Computed values

(010) Mn2ScYCSi2 surface (#8), film 7.4 angstroms in thickness; r2SCAN+rVV10; magnetic moment 0.72 μB per atom
SnHfO4 (#113), Ga substituting for Sn (Ga_Sn), substituted fraction x = 1/4; MS-PBEl; largest spin moment on one atom 0.118 μB
PtOF2, Se substituting for F (2-fold site) in a sheet, 1 in 16; HSE06 (remark: doubtful); ionization energy 8.55 eV
GaFe4Ti3 (#123); r2SCAN (remark: doubtful); density of states within about 0.4 eV of the Fermi level 0.559 states/eV per atom
AuAg6Zn2, (110) film, about 11 Å thick (on the ordered crystal's own axes), with In for the outermost Ag; LDA; calculated band gap 0.00 eV
Co2GaGe2 (P-3m1); PBEsol; formation energy -0.28 eV per atom
SnNi2Y2 (#10); r2SCAN; volume 20.2 Å³ per atom
CuAuCaGe2 (#119); PBEsol; volume 18.5 Å³ per atom
(110) Pd2LaGeSb surface (#129), film 4.5 angstroms in thickness; r2SCAN; density of states within about 0.2 eV of the Fermi level 0.649 states/eV per atom
hexagonal barium titanate (#194), Ru substituting for Ti (Ru_Ti) (site 1 of 2), substituted fraction x = 1/6; PBEsol+DMFT; largest lasting moment of a d shell in the paramagnet 1.633 μB; largest instantaneous moment of a d shell 2.029 μB
beta-NaFeO2-type magnesium silicon nitride, Y substituting for Mg (Y_Mg), substituted fraction x = 1/8; r2SCAN+rVV10; net spin moment of the cell 1 μB
GaAuZr6 (#200), neutral Ga-site vacancy (V_Ga), 32-atom simulation cell; r2SCAN; density of states within about 0.4 eV of the Fermi level 0.964 states/eV per atom
Cd3Zn3SSe5 (P3m1), neutral Se vacancy (site 2 of 5), 36-atom cell; r2SCAN; mean outward shift of the defect site's first shell of neighbours -0.032 Å; largest shift of a host atom 0.885 Å
ordered Hf0.25Zr0.75PtPd2 (#139); PET-OMAD-S (machine-learned potential); volume 15.7 Å³ per atom
Zr5Mg4 (#139); EAM (force field) (remark: without LO-TO splitting); highest zone-center phonon 321 cm⁻¹
AlPt6Zr (#123), neutral Zr on the Pt site (Zr_Pt) (next to 4 Al and 8 Pt), 32-atom supercell, referenced to the pure elements; HSE06 (remark: doubtful: it includes the strain energy of another functional's geometry); formation energy -1.53 eV
(100) Cu3NiPt2 surface (#12), film 7.8 angstroms in thickness; r2SCAN; surface energy 2.09 J/m²
Pd2Pt9Ru (#123), Al substituting for Pt (Al_Pt) (site 1 of 4), substituted fraction x = 1/18; PET-MAD-S 1.6 (machine-learned potential); substitution energy -2.65 eV
(100) ScLiK2Cl6 surface (#87), film 3.4 angstroms in thickness; HISS (remark: doubtful: it includes the strain energy of another functional's geometry); surface energy 0.33 J/m²
SnInAu2Ba, slab model of the (100) surface, ~9 Å thick; PBEsol; lattice constant a 4.632 Å; lattice constant b 11.88 Å; mean distance to the nearest neighbour 2.893 Å; height between the outermost atoms 7.304 Å
FeMoO4 (F-43m), neutral Fe vacancy, 24-atom cell; PBEsol; density of states within about 0.4 eV of the Fermi level 0.213 states/eV per atom; spin polarisation near the Fermi level -100 %; net spin moment of the cell 14 μB; largest spin moment on one atom 3.508 μB
ordered Hf0.5Zr1.5Pd (#99); r2SCAN; density of states within about 0.2 eV of the Fermi level 0.658 states/eV per atom
Li3Hg2In3Se3S5 (P1); HLE16; electron effective mass 0.34 electron masses
Au3AgPd20 (#139); HSE03 (remark: doubtful: it includes the strain energy of another functional's geometry); energy of mixing from Pd5Au and Pd5Ag in the P4/mmm structure -2.568 meV/atom